Relaxed structures from a DFT study of interstitial O near the interface of amorphous HfO2 on amorphous InGa3Zn2O8

They can include metastable forms and reference structures, such as a clean host or a free molecule. Learned potentials proposed many of the starting structures, and made any amorphous part.

A periodic cell (Ga30Hf40In10O161Zn20, charge +2), relaxed in r2SCAN:
261
Lattice="11 0 0 0 11 0 0 0 25.96" pbc="T T T"
O 6.299 8.366 0.001
Ga 0.859 4.817 0.218
O 0.61 1.307 0.387
Ga 1.802 9.336 0.555
O 4.516 5.715 0.732
O 4.282 10.968 0.656
O 0.506 8.047 0.831
O 3.443 8.439 0.906
Zn 4.755 1.871 0.994
O 10.263 5.81 0.962
In 9.713 2.415 1.098
O 7.68 9.941 1.318
Zn 7.262 0.829 1.714
O 1.833 5.496 1.687
O 7.173 5.849 1.716
Zn 7.079 7.95 1.782
In 9.79 9.794 1.819
O 1.041 10.352 1.939
Ga 1.397 1.284 2.131
O 6.219 2.596 2.141
Zn 5.715 4.552 2.103
Ga 4.495 9.757 2.093
O 3.152 2.012 2.18
Ga 0.51 6.761 2.277
O 9.015 7.774 2.321
O 0.585 3.03 2.376
O 9.317 0.833 2.461
Ga 8.893 5.585 2.531
In 3.467 6.751 2.468
O 8.879 3.7 2.555
Zn 2.635 3.825 2.711
O 5.232 8.065 2.848
O 5.771 0.043 2.981
O 1.711 7.846 3.157
O 4.243 4.886 3.381
O 3.347 10.151 3.482
Zn 7.553 2.83 3.639
O 10.585 5.79 3.565
Zn 4.053 0.996 3.704
Ga 1.504 9.653 3.728
Ga 0.17 4.063 3.887
O 10.303 9.627 3.977
O 1.168 0.75 4.056
O 8.169 6.039 4.283
In 10.081 0.784 4.493
In 9.056 7.938 4.484
Ga 6.745 10.639 4.471
O 1.901 4.261 4.572
Ga 5.449 7.869 4.703
O 7.099 8.874 4.689
O 8.014 0.977 4.92
O 3.473 6.894 4.868
O 10.236 2.955 5.021
O 6.607 3.538 5.112
Ga 3.469 5.046 5.169
O 3.683 1.962 5.262
Ga 7.211 5.179 5.545
O 1.625 9.331 5.592
O 5.883 6.417 5.708
O 5.877 0.239 5.981
In 1.899 1.236 6.006
Ga 2.759 8.028 6.11
Zn 5.055 2.893 6.167
O 4.577 8.689 6.337
O 9.734 7.9 6.449
O 10.806 0.325 6.541
Zn 0.01 9.319 6.663
Ga 7.46 1.125 6.752
Ga 10.442 3.39 6.788
O 4.075 4.519 6.847
Ga 4.738 10.378 7.104
O 1.05 2.643 7.308
O 10.529 5.138 7.283
O 7.928 5.194 7.272
O 3.038 0.027 7.391
Zn 5.654 7.228 7.396
O 6.303 2.324 7.577
O 9.078 2.311 7.554
Ga 9.13 6.605 7.602
O 2.041 7.429 7.694
O 8.306 10.763 7.773
Ga 9.93 0.626 8.196
Zn 0.943 5.873 8.236
O 7.399 7.646 8.225
O 0.395 9.837 8.644
O 5.762 10.408 8.629
In 7.698 3.609 8.663
Ga 4.213 4.664 8.775
Ga 7.46 9.422 8.831
O 4.558 6.649 8.879
Ga 2.2 10.342 8.886
Zn 1.773 2.654 9.006
O 3.785 2.856 9.143
Zn 5.467 1.543 9.167
O 10.209 6.904 9.192
Ga 2.858 7.388 9.424
O 6.021 4.615 9.611
O 2.373 5.462 9.573
O 3.464 9.177 9.56
O 1.969 0.779 9.969
O 9.915 1.025 10.028
Ga 10.735 8.693 9.985
O 7.178 2.037 10.071
O 8.968 9.342 10.103
In 6.353 6.652 10.151
O 8.866 4.166 10.438
O 6.452 8.843 10.472
O 1.348 7.843 10.578
Ga 4.891 9.902 10.604
Ga 9.572 5.877 10.654
O 4.863 0.728 10.782
O 1.146 3.147 10.75
Ga 8.316 0.928 11.001
Zn 0.494 0.469 11.122
In 3.32 2.021 11.192
O 8.168 6.871 11.175
Ga 1.844 4.822 11.383
Zn 7.195 3.476 11.517
O 3.548 4.06 11.65
O 10.985 5.332 11.675
Ga 7.986 8.815 11.652
O 5.095 6.736 11.836
O 0.112 9.633 11.843
In 10.263 3.159 11.99
O 7.743 10.668 12.218
O 4.566 9.437 12.358
O 8.334 2.113 12.485
Ga 4.719 5.118 12.484
Ga 1.166 8.073 12.464
O 0.003 1.332 12.809
O 2.119 6.358 12.812
O 2.853 0.986 12.933
O 6.202 4.138 12.944
Zn 5.689 8.091 13.146
O 1.313 3.767 13.321
O 7.599 8.193 13.336
O 10.617 7.436 13.367
Zn 10.425 10.449 13.455
Zn 3.476 10.258 13.599
O 9.717 4.206 13.799
Hf 0.259 5.541 13.85
O 2.142 8.664 14.029
Hf 7.443 0.811 14.068
Hf 1.585 1.988 14.08
O 4.263 5.265 14.333
Zn 9.003 7.539 14.48
O 5.734 2.008 14.654
Hf 3.176 6.955 14.7
O 8.976 10.716 14.726
O 4.941 7.965 14.932
Hf 5.665 3.987 14.96
O 0.583 10.864 15.04
O 8.482 2.171 15.311
O 6.155 10.626 15.272
O 1.635 5.727 15.374
O 3.063 2.492 15.489
O 3.36 10.588 15.511
O 7.236 5.029 15.56
O 10.032 6.005 15.567
O 0.431 2.261 15.746
Hf 9.084 4.147 15.768
O 8.041 8.165 16.01
Hf 9.973 0.931 16.075
Hf 4.606 1.024 16.09
Hf 1.624 9.511 16.118
Hf 6.153 8.888 16.407
O 2.739 7.717 16.591
O 0.037 8.167 16.638
O 5.342 3.878 17.006
O 10.887 4.171 17.036
Hf 1.817 3.02 17.149
Hf 0.634 6.235 17.082
O 5.489 7.119 17.475
O 10.188 10.468 17.485
O 5.901 1.157 17.625
O 8.343 4.189 17.716
Hf 6.609 5.423 17.714
O 8.45 6.624 17.667
Hf 9.261 8.692 17.667
O 3.444 1.871 17.886
O 9.491 1.862 17.867
O 7.498 9.683 17.929
O 2.163 10.141 17.87
O 2.134 4.853 17.998
O 4.968 9.629 17.968
Hf 3.67 8.054 18.439
O 0.993 1.842 18.575
Hf 5.204 2.758 18.855
Hf 10.022 3.676 18.889
O 10.694 5.774 18.924
O 7.927 6.743 18.944
O 1.626 7.508 18.971
Hf 6.394 10.9 19.243
Hf 2.623 0.511 19.325
Hf 10.042 0.496 19.27
O 5.99 4.644 19.441
O 10.074 8.369 19.485
O 3.83 6.426 19.66
O 6.88 2.029 19.814
Hf 1.772 5.621 19.926
O 4.579 0.906 19.989
O 3.206 9.399 20.09
O 0.729 10.771 20.136
O 8.369 10.789 20.122
O 8.797 4.553 20.249
O 0.683 3.932 20.343
O 9.801 2.128 20.481
O 4.095 3.405 20.458
Hf 0.962 8.773 20.522
Hf 9.518 6.461 20.574
O 6.132 9.725 20.949
O 2.301 1.59 21.157
Hf 4.72 5.281 21.2
Hf 7.59 3.215 21.288
O 0.427 6.792 21.282
O 8.053 7.645 21.321
Hf 0.517 2.324 21.563
O 2.648 5.588 21.749
Hf 8.103 9.597 21.807
Hf 4.343 9.024 21.871
O 10.278 9.425 21.911
Hf 4.156 1.992 22.035
O 6.633 4.879 21.98
O 5.277 7.154 22.015
O 2.258 8.433 22.156
O 6.192 2.132 22.497
O 9.168 5.69 22.486
O 4.193 10.939 22.517
O 4.225 3.963 22.919
O 8.668 2.817 22.956
Hf 7.211 6.649 22.956
Hf 1.631 6.744 23.111
O 0.396 0.925 23.233
O 0.457 3.479 23.158
O 7.208 8.672 23.493
O 8.673 10.728 23.469
Hf 10.662 10.122 23.737
Hf 9.622 4.366 23.936
O 3.149 1.692 24.021
O 0.308 8.17 23.969
O 4.271 8.896 24.013
Hf 7.07 2.173 24.409
O 3.101 6.344 24.42
O 0.311 5.769 24.539
O 5.791 5.941 24.467
Hf 3.906 10.833 24.56
O 6.053 0.281 24.658
Hf 1.249 2.153 24.679
O 8.482 6.488 24.726
Hf 4.124 4.46 24.814
O 1.899 10.267 24.946
O 8.012 3.873 25.121
Hf 7.492 9.948 25.143
O 5.4 2.97 25.403
Hf 10.174 7.33 25.41
Hf 4.633 7.437 25.37
O 10.66 3.47 25.543
O 2.317 3.793 25.49
O 9.589 9.392 25.499
Zn 7.177 5.447 25.825
O 8.178 1.22 25.876

A periodic cell (Ga30Hf40In10O161Zn20, charge +2), relaxed in r2SCAN:
261
Lattice="11 0 0 0 11 0 0 0 25.96" pbc="T T T"
O 6.322 8.378 0.004
Ga 0.873 4.833 0.219
O 0.623 1.316 0.385
Ga 1.825 9.34 0.566
O 4.537 5.721 0.723
O 4.305 10.979 0.652
O 0.571 8.013 0.799
O 3.471 8.45 0.915
Zn 4.78 1.88 0.999
O 10.278 5.811 0.955
In 9.731 2.428 1.097
O 7.695 9.965 1.327
Zn 7.282 0.855 1.719
O 1.847 5.501 1.692
O 7.193 5.857 1.707
Zn 7.095 7.963 1.8
In 9.788 9.819 1.839
O 1.032 10.35 1.935
Ga 1.405 1.287 2.138
O 6.235 2.608 2.135
Zn 5.743 4.563 2.124
Ga 4.513 9.768 2.099
O 3.162 2.015 2.172
Ga 0.518 6.769 2.279
O 9.059 7.785 2.313
O 0.597 3.034 2.373
O 9.334 0.859 2.47
O 8.889 3.708 2.549
Ga 8.904 5.589 2.533
In 3.473 6.762 2.479
Zn 2.653 3.827 2.713
O 5.242 8.069 2.857
O 5.77 0.05 2.985
O 1.712 7.857 3.16
O 4.255 4.898 3.378
O 3.342 10.16 3.47
Zn 7.573 2.83 3.641
O 10.594 5.79 3.562
Zn 4.057 0.999 3.706
Ga 1.505 9.66 3.736
Ga 0.186 4.066 3.886
O 10.311 9.643 3.99
O 1.175 0.753 4.058
O 8.172 6.056 4.273
In 10.087 0.798 4.505
In 9.076 7.944 4.482
Ga 6.753 10.641 4.465
O 1.915 4.267 4.569
Ga 5.463 7.876 4.712
O 7.116 8.877 4.678
O 8.016 0.983 4.921
O 3.475 6.897 4.868
O 10.248 2.965 5.022
O 6.598 3.561 5.078
Ga 3.481 5.051 5.173
O 3.685 1.971 5.257
Ga 7.216 5.187 5.532
O 1.637 9.331 5.6
O 5.886 6.42 5.711
O 5.878 0.225 5.976
In 1.912 1.237 6.013
Ga 2.769 8.025 6.119
Zn 5.064 2.899 6.152
O 4.587 8.683 6.345
O 9.753 7.896 6.445
O 10.819 0.326 6.544
Zn 0.019 9.32 6.671
Ga 7.447 1.111 6.755
Ga 10.453 3.398 6.791
O 4.082 4.521 6.852
Ga 4.75 10.371 7.116
O 1.058 2.644 7.312
O 10.534 5.141 7.295
O 7.933 5.196 7.259
O 3.049 0.026 7.396
Zn 5.672 7.22 7.409
O 9.086 2.316 7.543
O 6.302 2.327 7.555
Ga 9.125 6.616 7.604
O 2.058 7.418 7.705
O 8.311 10.759 7.772
Ga 9.926 0.641 8.182
Zn 0.95 5.875 8.247
O 7.418 7.646 8.217
In 7.693 3.607 8.635
O 5.776 10.411 8.633
O 0.408 9.824 8.65
Ga 4.217 4.658 8.78
Ga 7.455 9.416 8.837
O 4.568 6.635 8.887
Ga 2.211 10.333 8.889
Zn 1.791 2.647 9.008
Zn 5.442 1.544 9.168
O 3.78 2.869 9.169
O 10.22 6.908 9.191
Ga 2.871 7.384 9.438
O 6.031 4.599 9.641
O 2.386 5.454 9.594
O 3.474 9.172 9.569
O 1.973 0.774 9.966
O 9.906 1.031 10.016
O 7.169 2.051 10.032
Ga 10.736 8.682 9.984
O 8.963 9.33 10.114
In 6.327 6.636 10.194
O 8.883 4.16 10.414
O 6.43 8.813 10.467
Ga 9.575 5.875 10.643
O 1.355 7.822 10.588
Ga 4.889 9.904 10.644
O 4.857 0.73 10.814
O 1.152 3.131 10.761
Ga 8.284 0.93 10.955
Zn 0.486 0.458 11.094
In 3.308 1.997 11.226
O 8.163 6.843 11.172
Ga 1.864 4.799 11.385
Zn 7.159 3.497 11.469
O 3.555 4.023 11.73
O 10.994 5.322 11.665
Ga 7.962 8.783 11.651
O 0.129 9.623 11.821
In 10.233 3.144 11.919
O 5.076 6.693 11.884
O 7.662 10.673 12.144
O 8.274 2.11 12.443
O 4.533 9.406 12.374
Ga 1.165 8.057 12.464
Ga 4.738 5.079 12.557
O 10.9 1.294 12.769
O 2.135 6.327 12.836
O 2.735 0.968 12.952
O 6.294 4.18 12.997
Zn 5.69 8.088 13.177
O 1.276 3.728 13.347
O 7.596 8.243 13.349
O 10.606 7.438 13.356
Zn 10.348 10.395 13.381
Zn 3.412 10.238 13.572
O 9.71 4.167 13.76
Hf 0.26 5.546 13.82
Hf 7.339 0.804 13.96
Hf 1.418 1.93 14.081
O 2.101 8.634 14.052
O 4.345 5.238 14.43
Zn 8.938 7.491 14.508
O 5.587 2.024 14.647
O 8.876 10.653 14.599
Hf 3.177 6.926 14.706
Hf 5.807 3.974 15.007
O 4.908 7.96 14.966
O 0.512 10.894 15.049
O 8.361 2.099 15.195
O 6.085 10.66 15.257
O 1.638 5.706 15.384
O 10.054 5.959 15.51
O 3.306 10.523 15.503
O 2.832 2.334 15.56
O 0.065 2.375 15.673
Hf 9.289 3.979 15.704
O 7.42 4.844 15.829
Hf 9.807 0.795 15.97
Hf 4.511 0.989 16.078
O 7.932 8.098 16.067
Hf 1.568 9.511 16.125
Hf 6.119 8.941 16.383
O 2.66 7.704 16.614
O 10.954 8.173 16.679
O 5.304 3.979 17.021
Hf 1.705 3.029 17.139
O 10.884 4.298 17.08
Hf 0.65 6.292 17.066
O 5.426 7.157 17.5
O 9.975 10.435 17.488
O 5.77 1.204 17.616
O 8.897 1.573 17.747
O 8.748 3.021 17.715
Hf 6.59 5.6 17.727
O 8.638 6.18 17.713
Hf 9.088 8.519 17.721
O 4.868 9.686 17.913
O 2.042 10.235 17.858
O 3.271 1.933 18.02
O 2.14 4.808 18.035
O 7.414 9.671 17.971
O 0.535 1.987 18.434
Hf 3.658 8.079 18.441
Hf 5.174 2.832 18.824
O 8.042 6.89 18.88
Hf 10.299 3.789 19.029
O 10.857 5.803 19.027
O 1.666 7.56 19.016
Hf 10.031 0.471 19.247
Hf 6.407 10.969 19.254
Hf 2.708 0.435 19.401
O 6.079 4.693 19.404
O 10.111 8.401 19.524
O 3.864 6.446 19.665
O 6.856 2.073 19.771
O 4.609 0.928 20.015
Hf 1.845 5.663 19.953
O 8.822 4.585 20.124
O 3.232 9.458 20.08
O 0.722 10.842 20.158
O 8.367 10.836 20.162
O 9.8 2.154 20.435
O 0.807 3.909 20.447
O 4.144 3.458 20.468
Hf 9.515 6.503 20.569
Hf 0.924 8.796 20.555
O 6.137 9.763 20.942
O 2.325 1.612 21.111
Hf 7.635 3.246 21.226
Hf 4.756 5.315 21.238
O 0.445 6.822 21.32
O 8.061 7.684 21.319
Hf 0.509 2.234 21.595
O 2.699 5.639 21.781
Hf 8.102 9.632 21.834
Hf 4.366 9.047 21.897
O 10.285 9.456 21.934
Hf 4.193 2.029 22.043
O 6.673 4.899 21.955
O 5.308 7.184 22.023
O 2.287 8.471 22.15
O 9.173 5.685 22.444
O 6.223 2.152 22.455
O 4.2 10.966 22.515
O 8.701 2.832 22.904
O 4.264 3.992 22.928
Hf 7.241 6.666 22.964
Hf 1.658 6.781 23.131
O 0.442 0.906 23.243
O 0.468 3.445 23.153
O 7.233 8.689 23.505
O 8.69 10.755 23.492
Hf 10.673 10.127 23.774
Hf 9.647 4.375 23.911
O 3.167 1.716 24.011
O 0.322 8.189 23.976
O 4.298 8.918 24.017
Hf 7.098 2.179 24.382
O 3.125 6.366 24.434
O 0.327 5.776 24.52
O 5.819 5.958 24.46
O 6.068 0.296 24.642
Hf 3.922 10.855 24.567
Hf 1.273 2.176 24.693
O 8.514 6.484 24.704
Hf 4.153 4.479 24.837
O 1.923 10.276 24.957
O 8.029 3.886 25.074
Hf 7.505 9.972 25.173
O 5.426 2.975 25.387
Hf 10.193 7.336 25.421
Hf 4.662 7.453 25.384
O 10.675 3.485 25.536
O 2.336 3.809 25.491
O 9.606 9.392 25.517
Zn 7.206 5.45 25.82
O 8.198 1.242 25.858

A periodic cell (Ga30Hf40In10O161Zn20, charge +2), relaxed in r2SCAN:
261
Lattice="11 0 0 0 11 0 0 0 25.96" pbc="T T T"
Ga 0.865 4.831 0.224
O 0.618 1.313 0.397
Ga 1.815 9.34 0.559
O 4.53 5.722 0.712
O 4.289 10.975 0.652
O 0.558 8.015 0.8
O 3.461 8.446 0.904
Zn 4.765 1.875 1.004
O 10.268 5.809 0.96
In 9.722 2.424 1.107
O 7.685 9.95 1.31
Zn 7.271 0.839 1.715
O 1.84 5.499 1.694
O 7.178 5.858 1.72
Zn 7.085 7.961 1.788
In 9.779 9.815 1.836
O 1.025 10.345 1.935
Ga 1.399 1.283 2.146
O 6.229 2.598 2.135
Zn 5.737 4.552 2.125
Ga 4.501 9.763 2.095
O 3.155 2.011 2.18
Ga 0.509 6.767 2.279
O 9.052 7.783 2.31
O 0.589 3.031 2.381
O 9.319 0.85 2.474
Ga 8.897 5.586 2.532
In 3.47 6.757 2.468
O 8.88 3.705 2.554
Zn 2.643 3.825 2.712
O 5.233 8.066 2.85
O 5.766 0.042 2.984
O 1.709 7.851 3.157
O 4.248 4.895 3.373
O 3.336 10.155 3.47
Zn 7.565 2.822 3.641
O 10.589 5.789 3.565
Zn 4.054 0.992 3.708
Ga 1.498 9.653 3.733
Ga 0.179 4.065 3.892
O 10.305 9.637 3.99
O 1.168 0.746 4.059
O 8.171 6.05 4.276
In 10.082 0.791 4.509
In 9.069 7.939 4.48
Ga 6.748 10.635 4.467
O 1.911 4.264 4.57
Ga 5.456 7.869 4.706
O 7.108 8.871 4.675
O 8.014 0.973 4.928
O 3.471 6.894 4.867
O 10.238 2.959 5.021
O 6.591 3.555 5.078
Ga 3.478 5.047 5.169
O 3.684 1.955 5.265
Ga 7.211 5.181 5.532
O 1.629 9.328 5.597
O 5.886 6.419 5.71
O 5.879 0.217 5.982
In 1.91 1.217 6.014
Ga 2.764 8.024 6.116
Zn 5.064 2.887 6.156
O 4.582 8.677 6.341
O 9.739 7.895 6.448
O 10.814 0.319 6.55
Zn 0.013 9.315 6.671
Ga 7.455 1.094 6.762
Ga 10.454 3.386 6.79
O 4.085 4.516 6.845
Ga 4.748 10.362 7.116
O 1.066 2.643 7.295
O 10.531 5.135 7.285
O 7.93 5.189 7.258
O 3.046 0.01 7.401
Zn 5.663 7.219 7.406
O 6.31 2.316 7.558
O 9.094 2.303 7.552
Ga 9.125 6.604 7.601
O 2.049 7.429 7.706
O 8.315 10.745 7.786
Ga 9.931 0.625 8.201
Zn 0.943 5.876 8.234
O 7.406 7.634 8.239
In 7.701 3.595 8.634
O 5.774 10.389 8.632
O 0.401 9.828 8.656
Ga 4.223 4.653 8.769
O 4.561 6.63 8.886
Ga 7.458 9.409 8.857
Ga 2.209 10.325 8.897
Zn 1.787 2.636 8.996
Zn 5.466 1.517 9.161
O 3.781 2.861 9.155
O 10.208 6.903 9.189
Ga 2.861 7.38 9.442
O 6.035 4.597 9.621
O 2.366 5.463 9.582
O 3.471 9.165 9.584
O 1.975 0.772 9.968
O 9.915 1.015 10.036
O 7.196 2.018 10.034
Ga 10.73 8.682 9.989
O 8.966 9.32 10.137
In 6.342 6.64 10.177
O 8.874 4.161 10.417
O 6.45 8.828 10.494
Ga 9.564 5.878 10.645
O 1.34 7.842 10.597
O 1.099 3.135 10.719
Ga 4.89 9.892 10.654
O 4.873 0.719 10.804
Ga 8.306 0.918 10.997
Zn 0.5 0.453 11.118
In 3.33 1.995 11.198
O 8.159 6.842 11.202
Zn 7.153 3.462 11.444
Ga 1.821 4.785 11.352
O 3.515 4.033 11.68
O 10.987 5.345 11.666
Ga 7.978 8.773 11.689
In 10.227 3.148 11.923
O 5.079 6.721 11.854
O 0.118 9.638 11.872
O 7.727 10.66 12.21
O 4.552 9.409 12.39
O 8.28 2.114 12.48
Ga 4.681 5.112 12.493
Ga 1.151 8.079 12.48
O 10.916 1.312 12.781
O 2.132 6.363 12.841
O 2.751 0.963 12.915
O 6.197 4.135 12.896
Zn 5.7 8.079 13.188
O 1.28 3.745 13.293
O 10.607 7.439 13.391
O 7.607 8.248 13.4
Zn 10.361 10.441 13.447
Zn 3.447 10.262 13.582
O 9.707 4.202 13.76
Hf 0.281 5.553 13.821
Hf 7.386 0.771 14.027
Hf 1.466 1.956 14.056
O 2.105 8.662 14.068
O 4.319 5.251 14.37
Zn 8.944 7.474 14.547
O 5.644 1.973 14.626
Hf 3.181 6.937 14.704
O 8.933 10.702 14.725
Hf 5.77 3.954 14.89
O 4.925 7.952 14.974
O 0.545 10.949 15.092
O 8.374 2.138 15.303
O 6.131 10.619 15.284
O 1.662 5.678 15.376
O 2.904 2.384 15.5
O 10.094 5.947 15.543
O 3.335 10.55 15.508
O 0.158 2.418 15.633
O 7.349 4.891 15.588
Hf 9.265 4.006 15.683
Hf 9.882 0.922 16.079
Hf 4.554 1.004 16.095
Hf 1.587 9.518 16.093
O 7.973 7.975 16.182
Hf 6.152 8.907 16.415
O 2.647 7.692 16.601
O 10.968 8.179 16.667
O 5.292 3.935 16.948
Hf 1.779 3.064 17.108
O 10.938 4.213 17.094
Hf 0.684 6.272 17.069
O 5.356 7.174 17.498
O 10.055 10.481 17.504
O 5.878 1.211 17.603
Hf 6.424 5.533 17.622
O 8.582 5.979 17.579
Hf 9.185 8.65 17.719
O 8.49 4.524 17.8
O 3.411 1.912 17.897
O 9.416 2 17.869
O 4.929 9.697 17.941
O 7.461 9.71 17.943
O 2.143 10.137 17.855
O 2.18 4.857 18.017
Hf 3.602 8.146 18.442
O 0.92 1.885 18.509
O 8.104 6.709 18.75
Hf 5.181 2.807 18.825
Hf 10.225 3.682 19.001
O 10.771 5.78 18.965
O 1.603 7.559 18.989
Hf 6.372 10.95 19.24
Hf 2.623 0.521 19.321
Hf 10.007 0.546 19.251
O 5.953 4.747 19.343
O 10.061 8.374 19.519
O 3.806 6.516 19.688
O 6.871 2.102 19.78
Hf 1.799 5.67 19.936
O 4.582 0.94 19.971
O 3.185 9.48 20.094
O 0.695 10.812 20.107
O 8.354 10.839 20.127
O 8.885 4.5 20.276
O 0.78 3.909 20.376
O 9.855 2.126 20.522
O 4.133 3.44 20.46
Hf 0.919 8.808 20.547
Hf 9.516 6.454 20.57
O 6.126 9.748 20.933
O 2.326 1.59 21.136
Hf 4.717 5.326 21.205
O 8.024 7.643 21.248
Hf 7.619 3.222 21.295
O 0.423 6.801 21.3
Hf 0.547 2.284 21.62
O 2.659 5.607 21.764
Hf 8.102 9.597 21.79
O 6.644 4.892 21.915
Hf 4.338 9.046 21.875
O 10.279 9.438 21.911
Hf 4.184 2.019 22.037
O 5.283 7.176 22.02
O 2.258 8.451 22.146
O 6.213 2.134 22.49
O 9.152 5.716 22.488
O 4.207 10.961 22.513
O 4.247 3.985 22.916
O 8.685 2.829 22.968
Hf 7.222 6.657 22.95
Hf 1.634 6.762 23.121
O 0.473 3.481 23.174
O 0.421 0.919 23.251
O 7.245 8.666 23.471
O 8.678 10.728 23.459
Hf 10.657 10.125 23.753
O 3.157 1.709 24.011
Hf 9.624 4.389 23.95
O 0.3 8.181 23.963
O 4.28 8.913 24.004
Hf 7.086 2.178 24.418
O 5.805 5.946 24.444
O 3.109 6.357 24.417
O 0.314 5.779 24.537
Hf 3.915 10.849 24.562
O 6.064 0.283 24.656
Hf 1.264 2.169 24.705
O 8.492 6.486 24.729
Hf 4.139 4.471 24.822
O 1.913 10.275 24.951
O 8.013 3.889 25.12
Hf 7.5 9.954 25.152
O 5.406 2.971 25.397
Hf 10.178 7.34 25.422
Hf 4.645 7.447 25.367
O 10.667 3.479 25.548
O 2.327 3.805 25.497
O 9.603 9.401 25.506
Zn 7.175 5.464 25.83
O 8.201 1.229 25.86
O 6.316 8.364 25.938
